Ti3VCN3 (R3m) | PBEsol | elastic constant C33: 552.5 GPa | elastic constant C44: 228.3 GPa | Poisson's ratio (Hill average): 0.219 | longitudinal speed of sound in a polycrystal: 10.18 km/s | transverse speed of sound in a polycrystal: 6.107 km/s | elastic Debye temperature: 960.5 K
Hf2ZrZnP (Cmc21) | PBEsol | mean distance from Hf to its 4 nearest neighbours: 2.626 Å